First-principles data

We ran r2SCAN on LaHfCu₂ [#123] and found that its resistivity times mean free path, ρλ (in the basal plane) is 9.028 10⁻¹⁶ Ω m² and its resistivity times mean free path, ρλ (along c) is 13.31 10⁻¹⁶ Ω m².